Computed values

crystal; case; functional; remark; result
the 180° domain wall on (010) in polar orthorhombic (Pca21) HfO2; with the tetragonal pattern reversed and the polar layers in register, which is locally Pbca, strained across the polar axis by -1.5% along a and 0% along b; DFT (PBEsol); not checked against measurements; "wall energy -42.1 mJ/m²; domain-wall propagation barrier for one step of the whole wall, O crossing the cation plane 238.1 mJ/m²; ΔP across the domain wall (oxygen crossing the cation plane) 134.9 μC cm⁻²"
Zn segregated to the Σ11 (113)[1-10] symmetric tilt GB in face-centred cubic Cu; on Cu sites, solute coverage 3.14 atoms/nm²; r2SCAN meta-GGA; -; "shortest zinc-copper distance 2.54 angstrom; Bader charge of the Zn solute 0.25 e; grain boundary expansion relative to the clean boundary, measured along the boundary normal 0.05 angstrom"